DFT (PBEsol) gives cubic potassium tantalate (+3% uniaxial strain parallel to [110]) a uniaxial stress, positive in tension of 8.315 GPa.
LAK predicts that strontium scandium titanium oxide (SrSc2TiO6) in R3 (remark: doubtful) has an electron effective mass of 4.91 electron masses.